r2SCAN meta-GGA run on InNi₂Sc₂ (space group Cmmm) finished: magnetic moment = 0.0 μB per atom
r2SCAN+rVV10 run on La₃OSi₂ (space group Cmmm) finished: magnetic moment = 0.1 μB per atom